First-principles data

Al1 La1 Pd1 (P-6m2) by SCAN+rVV10 => density of states N(E) averaged over approximately E_F ± 0.2 eV 0.770 states/eV per atom, average Fermi velocity 4.482 10⁵ m/s
H7 Sr1 Ta1 (P21/m), at 9 GPa by HSE06 hybrid DFT => unit cell dimension a 3.617 angstrom, lattice constant b 6.505 angstrom, c-axis length 6.595 angstrom, density ρ 5.922 g/cm³, ⟨d_NN⟩ 1.839 angstrom, shortest bond length from Ta to its first coordination sphere 1.740 angstrom